formula  space group  case  functional  cell volume per atom [Å³ per atom]
trigonal N3 Nb1 Ti1 Zr1  #156  -  PET-OMat-S (machine-learned potential)  10.9
PbRu2SnO6  P4/mmm  at 8 GPa  SevenNet-l3i5 (machine-learned potential)  12.2
trigonal Bi3 Ge1 S7 Sb1  #156  -  optB88-vdW  25.2
cubic N1 Sc3 Y1  #221  -  r2SCAN  20.1
tetragonal F2 O1 Sb2 Sr2 Ti2  #139  -  RPBE  20.9
rhombohedral Nb1 O6 Sc2 Sr1  #155  at 6 GPa  r2SCAN+SOC  12.2
Zr2HfS6  P-3m1  -  r2SCAN  20.3
orthorhombic Al1 B5 P6  #38  at 3 GPa  GFN1-xTB (tight binding)  15.7
Sr6PbSnO2  P4/mmm  +1% uniaxial strain along [100]  MACE-MPA-0+D3(BJ) (machine-learned potential)  26.9
orthorhombic Si2 Ta1 Zr1  #26  -  PBEsol  16.0
orthorhombic Mo1 N3 Nb1 Ti1  #38  (001) in-plane biaxial strain of +1.6%  PBEsol  10.2
tetragonal Al2 Ca1 O6 Zr1  #123  -  PBEsol  9.7